{"compound": "chi-Co3W", "system": "(0001) slab", "method": "DFT-r2SCAN", "adsorption energy E_ads of H at the r2SCAN level [eV]": -0.87, "adsorption energy E_ads of N at the r2SCAN level [eV]": -1.15, "E_ads(H) − E_ads(N) (r2SCAN) [eV]": 0.288}